Simulation summary

formula, space group, case, functional, remark, result
"BPSG (Si28B6P4O75 model, Si:B:P = 14:3:2)", -, "reaction B-O + HCl → B-Cl + H-O of one molecule with one B-O bond, attack on B in one BO3 unit, breaking a representative 1.36 Å bond to the O that bridges 1 B and 1 Si at 137°", rev-vdW-DF2 on r²SCAN+rVV10 geometries, "barely checked against measurements; the glass is a bond-switching model; probably about 0.2 eV too low, to judge by coupled cluster on molecules; the attacked bond doesn't fully break", transition-state energy (relative to the free gas and the empty glass) 1.36 eV; activation barrier (from the molecule's lowest state beside the bond) 1.34 eV
an N dangling bond (backed by three Ga) with O in place of the N near the interface of Al2O3 on GaN(0001), -, "1.3 Å into the GaN from interface 2, the N face, (000-1), of GaN against Al2O3", HSE06, one site in one model; shallow levels aren't counted, stable charge across the gap of GaN 0.00 e
ZnInGaO4, R3m, Pt on Ga's site, r²SCAN with HSE06 band edges, -, highest stable charge 2 e; lowest stable charge -1 e
"loss of one O atom from adsorbed CH3CCC(CH3)O to the Al/Rh-terminated RhAl(110) surface, leaving CH3CCCCH3* and O*", -, -, rev-vdW-DF2, -, C-O distance in the transition state (breaking bond) 1.97 Å; magnitude of the transition state's imaginary frequency (rigid slab) 389 cm-1; net Bader charge on the adsorbate in the transition state -2.11 e; zero-point correction to the forward barrier -0.08 eV
α-cristobalite SiO2(101) with 4.9 single silanols per nm², -, "C atom (in C4H13N2Zr; bonded to 3 H and N; C-N 1.44 Å) of the adsorbed product of the step O-Zr(NMe2)3* → O-ZrH(NMe2)2* + MeN=CH2 (earlier: Zr(NMe2)4 binds at O-H and loses NMe2 as HNMe2), coverage 0.61 per nm²", r²SCAN ΔSCF on r²SCAN+rVV10 geometries, "its lab check passed, but had no case like this; the product may have lower forms", "core-level C 1s binding energy (from the vacuum level of the adsorbate-free surface, calibrated to one measured line) 291.44 eV"
transition structure for V(OH)Cl4 formation by gas-phase addition of HCl to VOCl3, -, singlet-state reaction, ωB97X-D3(BJ), -, H-Cl distance (breaking bond) 1.70 Å; H-Cl Mayer bond order (breaking bond) 0.34; V-Cl distance (forming bond) 2.57 Å; V-Cl Mayer bond order (forming bond) 0.67; H-O distance (forming bond) 1.11 Å; H-O Mayer bond order (forming bond) 0.57
bare Mo(110), -, "H2 adsorbed on a full inhibitor layer of 3-hexyne (bound by hexyne → C6H9* + ½ H2; 3.3 per nm²), 1.54 nm² cell", optB88-vdW//r²SCAN+rVV10, r2SCAN+rVV10 missed its lab check on layers' densities and losses; the reference surface relaxed to a lower form, molecular adsorption energy (negative if bound) -0.01 eV
aqueous [SiO(OH)3]⁻, -, "tetrahedral, singlet", ωB97M-V/SMD//B3LYP-D4 with 12 explicit outer waters, -, mean total intrinsic atomic orbital charge on the outer waters -0.25 e